When V3SiN in Cmcm (species: N2) is calculated with r2SCAN meta-GGA, the average N2 desorption energy for complete release is 5.27 eV per molecule and the total mass fraction releasable as N2 is 7.2 %.